First-principles data

Formula; System; Theory; Bond length of the Au–Au neighbors most stretched under load at 0% applied strain [Å]; Largest void radius r_void to the nearest atomic center at ε = 0% [Å]
substitutional K at the Σ7 (321)[-111] symmetric tilt grain boundary in fcc Au; uniaxial tensile strain along the GB normal at 0 K with fixed transverse dimensions, one potassium atom per 0.32 nm² of GB, bicrystal of 44 sites, 5.1 Å wide at its narrowest, 12 Å between GBs, strain measured from the undoped bicrystal's length; r²SCAN; 3.16; 2.2